Calculated properties

Crystal & Case & Theory & Remark & Result \\
\hline
hydroxylated (-111) face of monoclinic-phase HfO2 with singly coordinated OH at 2.3 nm⁻² and bridging OH at 2.3 nm⁻² & band of the bend of OH bonded to two Hf (the higher in wavenumber of 2 such; one mode per cell) at the reacting site before the step O-H* + AlMe3 → O-AlMe2* + CH4, A_cell = 1.3 nm² & rev-vdW-DF2 & such values missed their lab check in r2SCAN+rVV10 & harm. freq. 1080 cm-1 \\
hydroxylated α-cristobalite SiO2(101) (single silanols, 4.9 OH/nm²) & band of the Si-O stretch of OH bonded to Si (mixed with the motion of the slab's own bonds; bend of OH bonded to Si; the higher in wavenumber of 2 such; 2 modes per cell) at the reacting site after the step O-H* + SiMe3(OEt) → O-SiMe2(OEt)* + CH4, A_cell = 1.6 nm² & DFT-PBEsol & such values missed their lab check in r2SCAN+rVV10; the product may have lower forms & intensity-weighted mean harmonic frequency 967 cm-1 \\